ScInSe2 (R-3m, no. 166) was studied in DFT-PBEsol, where its heat of formation equals -1.18 eV per atom.
FeSn2 (Fmmm, no. 69) was studied in vdW-DF-cx, where its magnetic moment equals 0.00 μB/atom.
Within DFT-PBEsol, NiCuAl (Imma, no. 74) (on the lattice of TiCuAl) is found to have a lowest zone-center optical phonon frequency (negative if imaginary) of -97.32 cm^-1.
ordered Hf0.5Zr1.5P (I4mm, no. 107) was studied in DFT-PBEsol, where its heat of formation equals -1.07 eV per atom.
Within SevenNet-l3i5 (machine-learned potential), CaAg5Si (P4/mmm, no. 123) is found to have a bulk modulus K of 58 GPa.
Within PET-OMAD-S (machine-learned potential), BeRuTi2 (P4/mmm, no. 123) is found to have a bulk modulus K of 161 GPa.
Na3CrMo2O6 (C2/m) was studied in DFT-HSE06 (remark: not the ground state), where its V/N equals 10.3 Å³/atom.
Ni2Ir (P-6m2, no. 187) was studied in DFT-r2SCAN (remark: doubtful), where its heat of formation equals 0.09 eV per atom.
Within DFT-PBEsol, IrTiCu6 (P4/mmm, no. 123) is found to have a lowest zone-center optical phonon frequency (negative if imaginary) of 115.4 cm^-1.
Within DFT-PBEsol, BaSi6N8O (Imm2, no. 44) is found to have a lowest zone-center optical phonon frequency (negative if imaginary) of 58.77 cm^-1, an orientationally averaged electronic relative permittivity εr,∞ of 4.293 and an isotropically averaged refractive index n(λ → ∞) of 2.072.
ordered InP0.2As0.8 (I-4m2, no. 119) was studied in MS1, where its V/N equals 28.2 Å³/atom.
CaRhO6I (P312) was studied in DD-RSH-CAM, where its calculated bandgap equals 4.84 eV.
RbK2TaSe4 (I-42m, no. 121) was studied in DFT-r2SCAN, where its electron band mass equals 1.05 m_0.
CaMg2PAs (P3m1) was studied in rSCAN (remark: doubtful: it includes the strain energy of another functional's geometry), where its heat of formation equals -1.14 eV per atom.
RuCuAl (Fmmm, no. 69) was studied in DFT-HSE06, where its lowest zone-center optical phonon frequency (negative if imaginary) equals 91.87 cm^-1.
Within DFT-PBEsol, Cu2ZnSnSe3Te (Cm, no. 8) (-2.4% biaxial strain in the (001) plane) (remark: without LO-TO splitting) is found to have a highest Γ-point phonon frequency of 226 cm^-1.